First-principles data

| compound | symmetry | case | theory | cell volume per atom [Å^3/atom] |
|---|---|---|---|---|
| TaMo₃N₂ | C2/m, No. 12 | - | DFT-PBE | 12.5 |
| Ir2Co3AgAl6 | P-3m1 | - | PET-OMat-S (machine-learned potential) | 13.2 |
| Al₄PSb₃ | Cmmm, No. 65 | - | DFT (LDA) | 19.8 |
| Sr₂EuIn₇ | Cmcm, No. 63 | - | PBE+U | 30.2 |
| Cu3Cr2NiO6 | C2/m | - | PBE+U | 11.4 |
| PtPdHg₂ | C2/m, No. 12 | - | DFT-PBE | 18.7 |
| WMoO₆ | P4/mmm, No. 123 | 15 GPa | SevenNet-l3i5 (machine-learned potential) | 13.5 |
| TiPt₂CoSi₄ | Pm, No. 6 | -0.75% [010] uniaxial strain | MACE-MPA-0 (machine-learned potential) | 14.4 |